According to PBEsol, tetragonal FeNi$_2$ (I4/mmm) (using the PtNi$_2$ cell parameters) has a mean nearest-neighbour (NN) spacing of 2.537 Å and an avg. NN distance at the Fe site (12 neighbors) of 2.574 Å.
At the HSE06 level, Au₂GeS₄Zn (I4̄2m) shows a calculated lowest direct band-gap energy E$_{dir}$ of 0.672 eV.